PBE predicts that MnCoFe6 [R-3m] has a calculated band gap Eg of 0.00 eV.